Computed values

* the reaction Ru(CH2CHCH2)(CH2CCH2)(cod)* → Ru(CH2CHCH2)(cod)* + CH2CCH2* on Ru(0001), cod: 1,5-cyclooctadiene: harmonic transition-state theory on rev-vdW-DF2 (remark: this method missed its lab check on barriers; the barrier may be far too high, as the path may not begin at the reactant's lowest pose) common logarithm of the rate constant of the back reaction in s⁻¹ per site, at 300 °C and unit coverages 4.1
* step in which adsorbed Al(C2H5)3I and adsorbed ScI2 react to give adsorbed Al(C2H5)2I and adsorbed Sc(C2H5)I2 on Al/Sc-terminated Al3Sc(111): harmonic transition-state theory on optB88-vdW//rev-vdW-DF2 (remark: the same calculation in rev-vdW-DF2 missed its lab check on barriers; an adsorbate has partly split; the saddle is only one stage's, and another may be higher; DFT didn't follow the whole path) common logarithm of the rate constant of the back reaction in s⁻¹ per site, at 300 °C and unit coverages 2.6
* the reaction Al(acac)Cl2* → AlCl2* + acac* on Al-terminated θ-CuAl2(001), acac: acetylacetonate: harmonic transition-state theory on RPBE//rev-vdW-DF2 (remark: the surface itself rearranges; DFT didn't follow the whole path) common logarithm of the rate constant of the back reaction in s⁻¹ per site, at 300 °C and unit coverages 5.7
* loss of one Cl atom from adsorbed Si2Cl6 to the surface, forming SiCl2SiCl3* and Cl*, on Si-terminated MoSi2(112) in the tetragonal phase: harmonic transition-state theory on RPBE//rev-vdW-DF2 (remark: the saddle is mainly another motion than the bond's breaking) common logarithm of the rate constant of the back reaction in s⁻¹ per site, at 300 °C and unit coverages -7.1, reactive sticking coefficient at 300 °C (log10) -15.5
* Al(CH3)Cl* → AlCl* + CH3* on Mo(110): harmonic transition-state theory on RPBE//rev-vdW-DF2 common logarithm of the rate constant of the back reaction in s⁻¹ per site, at 300 °C and unit coverages 1.7
* CH2NH* → CHNH* + H* on the Si-terminated TaSi2(10-12) surface: harmonic transition-state theory on rev-vdW-DF2 (remark: this method missed its lab check on barriers) common logarithm of the rate constant of the back reaction in s⁻¹ per site, at 300 °C and unit coverages 7.0, reactive sticking coefficient at 300 °C (log10) 0.0
* loss of one F atom from adsorbed SiFCH3 to the surface, forming SiCH3* and F*, on Si-terminated WSi2(112) in the tetragonal phase: harmonic transition-state theory on RPBE//rev-vdW-DF2 (remark: the surface itself rearranges; a lower minimum than the products' lies just after the saddle) common logarithm of the rate constant of the back reaction in s⁻¹ per site, at 300 °C and unit coverages 3.3
* reaction MoH2Cp2* → MoHCp2* + H* on Si-terminated Mo3Si(110): harmonic transition-state theory on RPBE//rev-vdW-DF2 common logarithm of the rate constant of the back reaction in s⁻¹ per site, at 300 °C and unit coverages 11.8, reactive sticking coefficient at 300 °C (log10) -8.1
* reaction of adsorbed Al(CH3)3Br with adsorbed TiBr3 to give adsorbed Al(CH3)2Br and adsorbed Ti(CH3)Br3 on Al-terminated γ-TiAl(110): harmonic transition-state theory on RPBE//rev-vdW-DF2 (remark: the barrier may be too low, as DFT didn't follow the whole path; only an estimate, as no saddle converged) common logarithm of the rate constant of the back reaction in s⁻¹ per site, at 300 °C and unit coverages 6.1
* HI* dissociation to H* and I* on the N/Ti-terminated TiN(100) surface: harmonic transition-state theory on rev-vdW-DF2 (remark: this method missed its lab check on barriers; the saddle is mainly another motion than the bond's breaking) common logarithm of the rate constant of the back reaction in s⁻¹ per site, at 300 °C and unit coverages 2.7, reactive sticking coefficient at 300 °C (log10) 0.0
* reaction Ti(CH3CH(CH3)O)4* → Ti(CH3CH(CH3)O)3(CH3C(CH3)O)* + H* on Si-terminated C49-TiSi2(021) (axes a < c < b): harmonic transition-state theory on RPBE//rev-vdW-DF2 common logarithm of the rate constant of the back reaction in s⁻¹ per site, at 300 °C and unit coverages -2.4, reactive sticking coefficient at 300 °C (log10) -27.0
* reaction of adsorbed Mo(NH2)Cl with adsorbed H to produce adsorbed Mo(NH2) and HCl on the Mo/N-terminated (001) surface of β-Mo2N: harmonic transition-state theory on optB88-vdW//rev-vdW-DF2 (remark: the same calculation in rev-vdW-DF2 missed its lab check on barriers; the saddle is only one stage's, and another may be higher; DFT didn't follow the whole path) common logarithm of the rate constant of the back reaction in s⁻¹ per site, at 300 °C and unit coverages 9.9
* loss of one F atom from adsorbed Al(C2H5)3F to the Al/Rh-terminated RhAl(110) surface, leaving Al(C2H5)3* and F*: harmonic transition-state theory on optB88-vdW//rev-vdW-DF2 (remark: the same calculation in rev-vdW-DF2 missed its lab check on barriers) common logarithm of the rate constant of the back reaction in s⁻¹ per site, at 300 °C and unit coverages 10.1
* RuO2* dissociation to RuO* + O* over the Ru/Si-terminated CsCl-type RuSi(110) slab: harmonic transition-state theory on r2SCAN+rVV10//rev-vdW-DF2 (remark: the same calculation in rev-vdW-DF2 missed its lab check on barriers; the barrier may be too low, as DFT didn't follow the whole path; the barrier may be far too high, as the path may not begin at the reactant's lowest pose) common logarithm of the rate constant of the back reaction in s⁻¹ per site, at 300 °C and unit coverages 6.0, reactive sticking coefficient at 300 °C (log10) 0.0
* splitting of surface-bound SiI3OC(CH3)(CHC(CH3)(O)) into surface-bound acac and SiI3 fragments on the CoSi2(111) slab terminated by silicon, acac: acetylacetonate: harmonic transition-state theory on RPBE//rev-vdW-DF2 (remark: only an estimate, as no saddle converged) common logarithm of the rate constant of the back reaction in s⁻¹ per site, at 300 °C and unit coverages -5.0, reactive sticking coefficient at 300 °C (log10) -20.2
* H-transfer step CH3OH(ad) + hfac(ad) → CH3O(ad) + hfacH(ad) on the (111) facet of Rh, Hhfac: hexafluoroacetylacetone (enol), hfac: hexafluoroacetylacetonate: harmonic transition-state theory on RPBE//rev-vdW-DF2 (remark: no saddle was found on the path) common logarithm of the rate constant of the back reaction in s⁻¹ per site, at 300 °C and unit coverages 11.0
* step in which adsorbed Al(CH3)2Cl2 and adsorbed RuCl3 react to give adsorbed Ru(CH3)Cl3 and adsorbed Al(CH3)Cl2 on Al-terminated RuAl(100): harmonic transition-state theory on rev-vdW-DF2 (remark: this method missed its lab check on barriers; the barrier may be far too high, as the path may not begin at the reactant's lowest pose; only an estimate, as no saddle converged) common logarithm of the rate constant of the back reaction in s⁻¹ per site, at 300 °C and unit coverages -0.1
* dissociation step PO(a) → O(a) + P(a) on Ni2Si(100) (δ phase, Ni termination, b < a < c): harmonic transition-state theory on optB88-vdW//rev-vdW-DF2 (remark: the same calculation in rev-vdW-DF2 missed its lab check on barriers; the surface itself rearranges) common logarithm of the rate constant of the back reaction in s⁻¹ per site, at 300 °C and unit coverages 6.5
* loss of one Cl atom from adsorbed SiClI3 to the Co/Si-terminated CoSi(100) surface, leaving SiI3* and Cl*: harmonic transition-state theory on RPBE//rev-vdW-DF2 common logarithm of the rate constant of the back reaction in s⁻¹ per site, at 300 °C and unit coverages 0.9, reactive sticking coefficient at 300 °C (log10) -3.0
* reaction SiH2Cl2* → SiHCl2* + H* on Ni/Si-terminated NiSi(111) precovered with 1.9 acac per nm², 1.54 nm² cell, acac: acetylacetonate: harmonic transition-state theory on RPBE//rev-vdW-DF2 common logarithm of the rate constant of the back reaction in s⁻¹ per site, at 300 °C and unit coverages 3.3, log10(reaction probability per collision from the gas) at 300 °C, site blocking by the layer ignored -8.7
* the reaction Ir(MeCp)(chd)* → Ir(cyclo[C(CH2)CHCHCHCH])(chd)* + H* on Ir(211), chd: 1,3-cyclohexadiene: harmonic transition-state theory on RPBE//rev-vdW-DF2 (remark: a pose with a barely broken bond is lower) common logarithm of the rate constant of the back reaction in s⁻¹ per site, at 300 °C and unit coverages -7.1
* loss of one I atom from adsorbed AlClI3 to the Al/Ni-terminated NiAl(110) surface, leaving AlClI2* and I*: harmonic transition-state theory on RPBE//rev-vdW-DF2 (remark: a pose with a barely broken bond is lower; the saddle has no imaginary mode on a rigid slab) common logarithm of the rate constant of the back reaction in s⁻¹ per site, at 300 °C and unit coverages 10.1
* the reaction NH3* + F* → NH2* + HF* on Al/Co-terminated CoAl(110): harmonic transition-state theory on r2SCAN+rVV10//rev-vdW-DF2 (remark: the same calculation in rev-vdW-DF2 missed its lab check on barriers; the slab's lower magnetic state isn't used) common logarithm of the rate constant of the back reaction in s⁻¹ per site, at 300 °C and unit coverages 10.1
* WO(C2H4)Cl3* → WOCl3* + C2H4* on W(110): harmonic transition-state theory on RPBE//rev-vdW-DF2 (remark: the barrier may be far too high, as the path may not begin at the reactant's lowest pose; only an estimate, as no saddle converged) common logarithm of the rate constant of the back reaction in s⁻¹ per site, at 300 °C and unit coverages -3.6
* step in which adsorbed Al(CH3)2Cl and adsorbed TiI4 react to give adsorbed Al(CH3)2ClI and adsorbed TiI3 on Al-terminated Al3Ti(110): harmonic transition-state theory on optB88-vdW//rev-vdW-DF2 (remark: the same calculation in rev-vdW-DF2 missed its lab check on barriers; close to its periodic image, so may depend on the cell's size; only an estimate, as no saddle converged) common logarithm of the rate constant of the back reaction in s⁻¹ per site, at 300 °C and unit coverages 8.2
* reaction BC* → B* + C* on Si-terminated IrSi(011) (axes b < a < c): harmonic transition-state theory on r2SCAN+rVV10//rev-vdW-DF2 (remark: the same calculation in rev-vdW-DF2 missed its lab check on barriers) common logarithm of the rate constant of the back reaction in s⁻¹ per site, at 300 °C and unit coverages 7.5